GFN1-xTB (tight binding) run on W4SSe7 (P3m1) finished: calculated energy band gap = 1.12 eV